Computed values

formula	system	theory	remark	result
oxygen vacancy near the interface between a HfO<sub>2</sub>/SiO<sub>2</sub> stack and Si<sub>0.5</sub>Ge<sub>0.5</sub>(001) strained to the silicon lattice	0.3 Å into the Si0.5Ge0.5 from interface 1, the upper (001) face of Si0.5Ge0.5 against SiO2, total charge 0, reaction: Si-Si + H2O → Si-OH + H-Si	HSE06	one path at one site in one model; not checked against measurements	E<sub>TS</sub> − E(site⁰) − E(H<sub>2</sub>O, gas) 1.85 eV; E<sub>FS</sub> relative to neutral site + H<sub>2</sub>O(g) 0.23 eV
O vacancy in the vicinity of the a-SiO<sub>2</sub>/a-Al<sub>2</sub>O<sub>3</sub> interface	6.1 Å into the amorphous SiO2 from interface 1, total charge 0, reaction: among the atoms of Si-Si + H2O, a step that breaks O-H and forms Si-H	RPBE	one path at one site in one model; a more direct path may be much lower; may include a change elsewhere in the stack; the top is that of the reactants' approach, before the bond breaks; the bond breaks after this top; not checked against measurements	E<sub>TS</sub> − E(site⁰) − E(H<sub>2</sub>O, gas) -0.01 eV
regular Si–O bond, near-interface, SiO<sub>2</sub> on Si<sub>0.5</sub>Ge<sub>0.5</sub>(001), strained to Si	0.8 Å into the amorphous SiO2 from interface 1, total charge 0, reaction: among the atoms of Si-O + H2O, a step that breaks O-H and forms Si-O, Si-O and O-H	r²SCAN+rVV10	one path at one site in one model; a more direct path may be much lower; not checked against measurements	E<sub>TS</sub> − E(site⁰) − E(H<sub>2</sub>O, gas) 1.67 eV